First-principles data

When aluminum and tungsten co-doped Hf₀.₅Zr₀.₅O₂, antipolar orthorhombic phase (Pbca), at 12.5% and 6.25% of cation sites, respectively (stress-free, one quasi-random Hf13Zr13Al4W2O64 cell) is calculated with LDA (remark: not checked against measurements), the total energy difference with respect to the polar Pca2_1 polymorph is 14.7 meV per formula unit.
When monoclinic (P21/c) Hf₀.₅Zr₀.₅O₂ with Al on 3.12% of cation sites and H on 1.56% of anion sites (stress-free, one quasi-random Zr16Hf15AlO63H cell) is calculated with HSE06 on r2SCAN+rVV10 geometries (remark: not checked against measurements), the total energy difference with respect to the polar Pca2_1 polymorph is -64.3 meV per formula unit.
We ran HSE06 on r2SCAN+rVV10 geometries on antipolar orthorhombic (Pbca) ZrO2 with Al on 6.25% of the cation sites and H on 3.12% of the anion sites (stress-free, one quasi-random Zr30Al2O62H2 cell) (remark: not checked against measurements) and found that its total energy difference with respect to the polar Pca2_1 polymorph is 15.2 meV per formula unit.
We ran r²SCAN on ZrO₂ in the tetragonal P42/nmc phase with 6.25% yttrium and 3.12% tungsten substitution on the cation sublattice (stress-free, one quasi-random Zr29Y2WO64 cell) (remark: the same calculation in r2SCAN+rVV10 missed its lab check) and found that its total energy difference with respect to the polar Pca2_1 polymorph is 11.2 meV per formula unit.
When strontium and niobium co-doped ZrO₂, antipolar orthorhombic phase (Pbca), at 3.12% and 6.25% of cation sites, respectively (stress-free, one quasi-random Zr29Nb2SrO64 cell) is calculated with PBEsol (remark: not checked against measurements), the total energy difference with respect to the polar Pca2_1 polymorph is -11.9 meV per formula unit.
When tetragonal (P42/nmc) ZrO2 with Y on 12.5% of the cation sites and W on 6.25% of the cation sites (stress-free, one quasi-random Zr26Y4W2O64 cell) is calculated with HSE06 on r2SCAN+rVV10 geometries (remark: the same calculation in r2SCAN+rVV10 missed its lab check; the tetragonal cell is distorted, and is tetragonal only on average), the total energy difference with respect to the polar Pca2_1 polymorph is -24.8 meV per formula unit.
When magnesium and niobium co-doped Hf₀.₅Zr₀.₅O₂, antipolar orthorhombic phase (Pbca), at 6.25% and 12.5% of cation sites, respectively (stress-free, one quasi-random Hf13Zr13Nb4Mg2O64 cell) is calculated with r²SCAN (remark: not checked against measurements), the total energy difference with respect to the polar Pca2_1 polymorph is -6.7 meV per formula unit.
When ZrO₂ in the tetragonal P42/nmc phase with 6.25% barium and 12.5% tantalum substitution on the cation sublattice (stress-free, one quasi-random Zr26Ta4Ba2O64 cell) is calculated with r²SCAN (remark: the same calculation in r2SCAN+rVV10 missed its lab check; the tetragonal cell is distorted, and is tetragonal only on average), the total energy difference with respect to the polar Pca2_1 polymorph is -17.4 meV per formula unit.
We ran LDA on magnesium and molybdenum co-doped o-HfO₂ (Pbcn), dopant contents 3.12% Mg and 3.12% Mo of cation sites (stress-free, one quasi-random Hf30MgMoO64 cell) (remark: not checked against measurements) and found that its total energy difference with respect to the polar Pca2_1 polymorph is 105.7 meV per formula unit.
When Hf₀.₅Zr₀.₅O₂ in the tetragonal P42/nmc phase with 3.12% germanium and 3.12% titanium substitution on the cation sublattice (stress-free, one quasi-random Hf15Zr15GeTiO64 cell) is calculated with PBEsol (remark: the same calculation in r2SCAN+rVV10 missed its lab check), the total energy difference with respect to the polar Pca2_1 polymorph is 20.4 meV per formula unit.
When tetragonal ZrO₂ (P42/nmc) with cation sites 3.12% occupied by Mg and O sites 1.56% vacant for compensation and 1.56% vacant uncompensated (stress-free, one quasi-random Zr31MgO62 cell) is calculated with PBEsol (remark: the same calculation in r2SCAN+rVV10 missed its lab check), the total energy difference with respect to the polar Pca2_1 polymorph is 11.5 meV per formula unit.
We ran r²SCAN on P21/c HfO₂ co-doped with 6.25% Y and 6.25% Gd on the cation sublattice, charge-compensated by vacancies on 3.12% of O sites (stress-free, one quasi-random Hf28Y2Gd2O62 cell) (remark: not checked against measurements) and found that its total energy difference with respect to the polar Pca2_1 polymorph is -34.5 meV per formula unit.